First-principles data

When a neutral Pt vacancy defect in PtVHf2N (P4/mmm, #123) (30-atom cell) is calculated with DFT (LDA), the density of states within about 0.4 eV of the Fermi level is 0.762 states/eV per atom, the net spin moment of the cell is 0.007 μB and the largest spin moment on one atom is 0.003 μB.